First-principles data

Compound, Space group, Method, Result
SmCoC2, Cc, DFT-r2SCAN, compression modulus 177 GPa
lanthanum tetraphosphate, "C2221, no. 20", DFT-r2SCAN, enthalpy of formation -2.89 eV atom⁻¹